Computed values

Within PBEsol, the titanium boride Ti2B (R3m) (remark: without LO-TO splitting) is found to have a maximum zone-center phonon frequency (no LO-TO splitting) of 977 cm-1.
Within HSE06, rocksalt ScSe (Fm-3m) (under biaxial strain of +0.75% in the (110) plane) (remark: without LO-TO splitting) is found to have a maximum zone-center phonon frequency (no LO-TO splitting) of 247 cm-1.
intermetallic La3AuGa2 (P4/mmm) was studied in HSE12 (remark: without LO-TO splitting), where its maximum zone-center phonon frequency (no LO-TO splitting) equals 134 cm-1.
Within SevenNet-l3i5 (machine-learned potential), InGaPAs (Pm) (remark: without LO-TO splitting) is found to have a maximum zone-center phonon frequency (no LO-TO splitting) of 325 cm-1.
Within PBEsol, B3AlP2As2 (R3m) (remark: without LO-TO splitting) is found to have a maximum zone-center phonon frequency (no LO-TO splitting) of 727 cm-1.
the titanium tungsten ruthenium nitride TiW2RuN4 (P-3m1) was studied in PBEsol (remark: without LO-TO splitting), where its maximum zone-center phonon frequency (no LO-TO splitting) equals 602 cm-1.
intermetallic ScZn2 (P-62m) was studied in PBEsol (remark: without LO-TO splitting), where its maximum zone-center phonon frequency (no LO-TO splitting) equals 245 cm-1.
Rb4Sr4AsPBi2 (I4mm) (on the lattice of Cs4Sr4AsPBi2) was studied in r²SCAN (remark: without LO-TO splitting), where its maximum zone-center phonon frequency (no LO-TO splitting) equals 182 cm-1.